Simulation summary

compound, symmetry, method, result
Ca2CrZrO6, P21/c, r2SCAN+U, valence band effective density of states Nv at 300 K 5.8e+20 per cm³; E(VB) − E(VB−1) in the spin channel of the valence-band maximum 0.00 eV; E_VBM − E_VBM(opposite spin) 0.81 eV
monoclinic Tl2WF6, P2_1/c, r2SCAN+U, valence band effective density of states Nv at 300 K 3.7e+20 per cm³; E(VB) − E(VB−1) in the spin channel of the valence-band maximum 0.00 eV; E_VBM − E_VBM(opposite spin) 2.09 eV
triclinic Ra(AsF6)2, P1, r2SCAN+rVV10, valence band effective density of states Nv at 300 K 5.1e+21 per cm³; splitting of the top two valence bands 0.01 eV
LiTiV2O6, P1, r2SCAN+U, valence band effective density of states Nv at 300 K 4.7e+20 per cm³; E(VB) − E(VB−1) in the spin channel of the valence-band maximum 0.15 eV; E_VBM − E_VBM(opposite spin) 2.19 eV
tetragonal Na2FeSnS4, I-4, r2SCAN+rVV10, valence band effective density of states Nv at 300 K 2e+20 per cm³; E(VB) − E(VB−1) in the spin channel of the valence-band maximum 1.99 eV; E_VBM − E_VBM(opposite spin) 0.76 eV
triclinic Mo(SO4)2, P-1, r2SCAN+U+rVV10, valence band effective density of states Nv at 300 K 2.6e+20 per cm³; E(VB) − E(VB−1) in the spin channel of the valence-band maximum 0.91 eV; E_VBM − E_VBM(opposite spin) 1.02 eV
Am2Sn2O7, Fd-3m, DFT (r2SCAN), valence band effective density of states Nv at 300 K 1.3e+21 per cm³; E(VB) − E(VB−1) in the spin channel of the valence-band maximum 0.00 eV; E_VBM − E_VBM(opposite spin) 2.26 eV
Tb6RhBr10, P-1, r2SCAN+rVV10, valence band effective density of states Nv at 300 K 4.7e+19 per cm³; E(VB) − E(VB−1) in the spin channel of the valence-band maximum 0.21 eV; E_VBM − E_VBM(opposite spin) 0.06 eV
triclinic KFe(HSO4)(SO4)·2H2O, P1, r2SCAN+U, valence band effective density of states Nv at 300 K 1.1e+21 per cm³; E(VB) − E(VB−1) in the spin channel of the valence-band maximum 1.95 eV; E_VBM − E_VBM(opposite spin) 1.34 eV
trigonal CsMnRhCl6, P312, r2SCAN+U+rVV10, valence band effective density of states Nv at 300 K 7.6e+20 per cm³; E(VB) − E(VB−1) in the spin channel of the valence-band maximum 0.00 eV; E_VBM − E_VBM(opposite spin) 0.17 eV
monoclinic V(SO4)2, C2/m, r2SCAN+U+rVV10, valence band effective density of states Nv at 300 K 2.2e+21 per cm³; E(VB) − E(VB−1) in the spin channel of the valence-band maximum 0.03 eV; E_VBM − E_VBM(opposite spin) 0.16 eV
monoclinic Na3Cr2NpSe6, C2/m, DFT (r2SCAN), valence band effective density of states Nv at 300 K 1.2e+20 per cm³; E(VB) − E(VB−1) in the spin channel of the valence-band maximum 0.30 eV; E_VBM − E_VBM(opposite spin) 1.09 eV
hexagonal Rb2PuCl6, P6_3mc, r2SCAN+rVV10, valence band effective density of states Nv at 300 K 5.6e+20 per cm³; E(VB) − E(VB−1) in the spin channel of the valence-band maximum 0.00 eV; E_VBM − E_VBM(opposite spin) 0.73 eV
RbCdCrBr6, P312, r2SCAN+U+rVV10, valence band effective density of states Nv at 300 K 2e+21 per cm³; E(VB) − E(VB−1) in the spin channel of the valence-band maximum 0.00 eV; E_VBM − E_VBM(opposite spin) 0.01 eV
orthorhombic NaNpO2(CO3), Pmn2_1, DFT (r2SCAN), valence band effective density of states Nv at 300 K 7.2e+20 per cm³; E(VB) − E(VB−1) in the spin channel of the valence-band maximum 0.00 eV; E_VBM − E_VBM(opposite spin) 1.69 eV
triclinic MgTi4O8, P1, r2SCAN+U, valence band effective density of states Nv at 300 K 3.7e+20 per cm³; E(VB) − E(VB−1) in the spin channel of the valence-band maximum 0.08 eV; E_VBM − E_VBM(opposite spin) 0.06 eV